Computed values

At the optPBE-vdW level, substitutional Ni on the Co site in La3Co2Sn7 [P2/m, monoclinic] (on 1 of 4 sublattice sites) shows a substitution energy of -0.4 eV.

At the DFT-HSE06 level, substitutional S on the N site (site 3 of 4) in Ga3N2P [Cm, monoclinic] (on 1 of 12 sublattice sites) shows a calculated widest gap near the Fermi level of 0.993 eV and a calculated gap between filled and empty levels of 0.000 eV.

According to DFT-r2SCAN, Y6Li2Cu10Sn3Ge9 [P1, triclinic] (near configuration) has a shortest distance between the two Li atoms of 4.045 Å.

According to DFT-r2SCAN, the (10-10) MgCN2 surface [R-3m, rhombohedral] (thickness t = 4.7 Å) has an ionization potential of 3.9 eV.

At the BEEF-vdW level, substitutional Ag on the Zr site in rocksalt ZrC [Fm-3m, cubic] (on 1 of 16 sublattice sites) shows a density of states within about 0.4 eV of the Fermi level of 0.231 states/eV per atom.

According to DFT (LDA), Be3CuS4 [P-43m, cubic] (remark: doubtful: it includes the strain energy of another functional's geometry) has an energy of formation of -0.9 eV per atom.

At the SCAN level, neutral O at an interstitial site in Na2PdH4 [I4/mmm, tetragonal] (28-atom cell, μi = μi(pure element)) (remark: doubtful: it includes the strain energy of another functional's geometry) shows a defect formation energy of -2.7 eV.

At the MS2 level, substitutional Cl on the Se site (site 1 of 2) in Mo2SSe2Te [P3m1, trigonal] (doped with 25% chlorine) shows a net spin moment of the cell of 1 μB and a largest spin moment on one atom of 0.810 μB.

At the r²SCAN+SOC level, the (10-11) LaY4Al2 surface [R-3m, rhombohedral] (thickness t = 13.5 Å) shows a work function of 3.1 eV.

At the DFT-PBEsol level, the (0001) surface of Y2Pd6B [R-3m] (4.6 Å film) shows a surface energy of 1.4 J/m².

At the DFT-r2SCAN level, a neutral Cu self-interstitial in Ba2Sr2Cu [P4/mmm, tetragonal] (30-atom supercell) shows a largest shift of a host atom of 0.086 Å.

According to DFT-r2SCAN, the (101) Sc3Rh2Al surface [P4/mmm, tetragonal] (thickness t = 12.3 Å) has a surface energy of 1.9 J/m².